## ZrAgPO₅ (C2/c), Ge dopant on a P site, 1/4 substitution
HSE06 results
unit-cell parameter a: 7.023 Å
cell length b: 8.821 Å
cell length c: 7.692 Å
average bond length at the dopant site (4 nearest neighbors): 1.755 Å
relative variation of the volume per atom: -0.598 %

## Y3AuAl3Si2 (P31m), neutral Al vacancy, 54-atom cell, from the pure elements
MACE-MPA-0 (machine-learned potential) results
formation energy E_f: 1.05 eV

## CoPtSi (F-43m)
MACE-MPA-0 (machine-learned potential) results
V/N: 13.9 Å³ per atom

## Cd₂BeSeTe₂ (I-4m2), (100) surface plane, 10.6 Å thick
PBEsol results
VBM depth below vacuum: 5.14 eV

## Ce₂Si₇ (Cmmm), In dopant on a Si site (4-fold site), 1/28 substitution
PBEsol results
ΔE_sub: 1.12 eV

## Ti₂ZrHfN₄ (P4mm), (110) surface plane, 6.6 Å thick
HSE06 results
DOS near E_F (about ±0.2 eV): 0.241 states/eV per atom

## Cu₁₉Ag (P-1)
SOGGA11 results
DOS near E_F (about ±0.4 eV): 0.301 states/eV per atom

## Al₉WNbTa (Fmm2), neutral antisite W on the Al sublattice (next to 8 Al, 2 Nb and 2 Ta), pure-element reservoirs, 36-atom supercell
r2SCAN+SOC results
remark: doubtful: it includes the strain energy of another functional's geometry
formation energy E_f: 1.81 eV

## AlB2-type tantalum diboride, Nb dopant on a Ta site, 1/8 substitution
WC results
DOS near E_F (about ±0.4 eV): 0.315 states/eV per atom

## AlCrTaC (P6₃mc)
PET-OMat-S (machine-learned potential) results
V/N: 13.0 Å³ per atom

## Ni2AgSi, (110) film, about 8 Å thick (on the ordered crystal's own axes)
r2SCAN results
electron work function: 4.54 eV

## SnSi₂Ge₃ (Pmm2), Al dopant on a Sn site (site 2 of 2), 1/8 substitution
PBEsol results
ΔE_sub: 0.04 eV